Crystal	Symmetry	Functional	Remark	Energy of mixing from TaGe2 and NbGe2 in the P6222 structure [meV/atom]
Nb2TaGe6	C222, #21	PBE+rVV10L	doubtful: it includes the strain energy of another functional's geometry	-1.184